First-principles data

Cs2Rb2KCuSb2 in No. 166, (10-10) biaxial strain, ε = +1% by r2SCAN -> conduction-band effective mass 0.22 m_0